DFT results

When Zn3Re4Si5O6N10 (R3m) is calculated with DFT (PBEsol), the bulk elastic modulus is 273 GPa.
When Au17Pt27TaB6 (P3m1, trigonal) is calculated with DFT (LDA), the bulk elastic modulus is 245 GPa.
When YKGeS3 (Pnma, orthorhombic) is calculated with r²SCAN+rVV10, the bulk elastic modulus is 33 GPa.
When MgZn2O3 (Immm) is calculated with DFT (r2SCAN), the bulk elastic modulus is 184 GPa.